First-principles data

| crystal | system | functional | shortest Co-Co bond distance [Å] | longest Co–Co bond [Å] | Co–C bond length to the adsorbate [Å] |
|---|---|---|---|---|---|
| uncovered (0001) face of cobalt | surface Co atom (bonded to 9 Co, and to C of the adsorbate; level with the adsorbate-free surface's top heavy atom; one of 2 alike) beside intact adsorbed C2H4, coverage 1.19 per nm² | r²SCAN+rVV10 | 2.41 | 2.52 | 2.24 |